First-principles data

When Ti(OOH)(OH)2-NHTi(OH)3 (solvent: water) (before any attack on the bond shown by the dash) is calculated with ωB97M-V/SMD//B3LYP-D4, the Wiberg bond index of the Ti–N bond to the leaving group is 0.58, the IAO-derived charge of the titanium center is 1.51 e, the partial charge on the leaving nitrogen from intrinsic atomic orbital analysis is -0.94 e, the HOMO energy level (E_HOMO) is -10.706 eV and the E_LUMO (possibly a diffuse state) is 0.516 eV.